| Compound | Symmetry | Theory | Result |
|---|---|---|---|
| Sc5VRu6 | Cmmm | r²SCAN | ρλ product along the least favorable axis 9.82 ×10⁻¹⁶ Ω m² |
| Co4Ni15Al intermetallic | No. 123 | r²SCAN | ρλ product along the least favorable axis 14.8 ×10⁻¹⁶ Ω m²; spin polarisation of the current 60 % |